First-principles data

Calculations on tetragonal NiZrGeAs (space group P4/nmm, tetragonal) (at p = 2 GPa) with LDA yield a net moment of 0.0 μB per atom.
With SevenNet-l3i5 (machine-learned potential), we obtain for tetragonal Fe₃Pt₂Ni₅ (space group P4/mmm, tetragonal) (remark: without LO-TO splitting) a top optical phonon of 326 cm⁻¹.
Calculations on monoclinic V₂SnPt₂S₁₀ (space group Cm, monoclinic) with r²SCAN+D3(BJ) yield a net moment of 0.1 μB per atom.
With GGA-PBEsol, we obtain for orthorhombic Ca₄TeSF₄ (space group Cmmm, orthorhombic) (+1.2% uniaxial deformation along [010]) a calculated band gap of 2.4 eV.
Calculations on triclinic Zn₃STe₂ (space group P1, triclinic) with OFR2 yield a calculated band gap of 0.7 eV.
With AM05, we obtain for V2CSb (space group P63/mmc) an energy of formation of -0.4 eV per atom.
With rev-vdW-DF2, we obtain for trigonal Ac₂SiBr₂ (space group P-3m1, trigonal) an elastic constant C33 of 21.58 GPa, an elastic constant C44 of 13.70 GPa and a Poisson's ratio (Hill average) of 0.257.
With HSE06, we obtain for hexagonal RbKNaP (space group P6₃mc, hexagonal) a calculated smallest direct gap of 0.882 eV.